Hf1 Pd1 S6 Zr1 (space group P1) / r²SCAN+D3(BJ) (remark: doubtful) / m<sub>e</sub>* 0.52 mₑ
Al1 Mg2 Na1 S3 Se1 (space group Cm), -1% biaxial strain in the (010) plane / mTASK / m<sub>e</sub>* 0.48 mₑ